Formula, Symmetry, Method, Remark, top zone-centre optical mode [cm^-1]
rhombohedral ordered Mg0.4Cd0.6S0.2Se0.8, R3m, DFT-PBEsol, without LO-TO splitting, 320
hexagonal SrZnGa, P6_3/mmc, PET-OMat-S (machine-learned potential), doubtful: it relaxed to a cell whose proportions differ from the given one's by over 8%; without LO-TO splitting, 165
monoclinic Au4Cu2Zn3, C2/m, PET-MAD-S 1.6 (machine-learned potential), without LO-TO splitting, 185
rhombohedral MgSc4PtCu2, R-3m, PET-OMat-S (machine-learned potential), without LO-TO splitting, 287
hexagonal LaPt2Ga, P6_3/mmc, PET-OMAD-S (machine-learned potential), without LO-TO splitting, 182
HfZrNb2Sn2, I4mm, PET-OMat-S (machine-learned potential), without LO-TO splitting, 230
Sc3RhNi2Sn3, P-62m, PET-OMat-S (machine-learned potential), without LO-TO splitting, 241
tetragonal Zr4Ag3, I4/mmm, EAM (force field), without LO-TO splitting, 194